{"compound": "Al4AsSb2P", "space_group": "Pm", "method": "DFT-r2SCAN", "crystal density [g/cm^3]": 3.733, "average nearest-neighbor distance ⟨dNN⟩ [Å]": 2.476, "unit-cell edge length a [Å]": 7.192, "b-axis length [Å]": 4.153, "length of lattice vector c [Å]": 7.221, "lattice angle β of the conventional cell [°]": 109.4}